{"compound": "regular O atom near the interface of SiO2 on 4H-SiC(1-100)", "system": "1.3 Å into the amorphous SiO2 from interface 2, total charge +1, reaction: H in a bond of the channel → H on the interface's O", "method": "r²SCAN", "remark": "one path at one site in one model; the bonds that change differ from those named; only H's modes are counted; not checked against measurements", "ZPE correction to E_a,fwd with ordinary hydrogen (protium) [eV]": -0.115, "zero-point energy of the transition state minus that of the reactant state, with deuterium [eV]": -0.081, "zero-point correction to the reverse barrier with hydrogen [eV]": -0.146, "zero-point contribution to the barrier of the back reaction with deuterium [eV]": -0.103, "reaction ZPE change, products minus reactants, with ¹H [eV]": 0.030, "zero-point energy correction to the reaction energy, with deuterium [eV]": 0.022}
{"compound": "amorphous Al2O3 on amorphous InGa3Zn2O8", "system": "Al atom (bonded to 5 O at 1.80 to 1.99 Å; 3.2 Å from the defect's centre; 0.1 Å into the amorphous InGa3Zn2O8 from the interface) at an O vacancy with added S (charge +2; 1.4 Å into the amorphous InGa3Zn2O8 from the interface) in a stack", "method": "r2SCAN ΔSCF on HSE06 geometries", "remark": "atoms' shifts narrowly missed their lab check; one small model of the interface; includes a wider rearrangement of the stack; an unsure alignment; atoms move off their sites; the frozen core made Al's shifts 12% off in test molecules", "Al 2p core-level shift relative to the same atom in the defect-free structure [eV]": 1.10}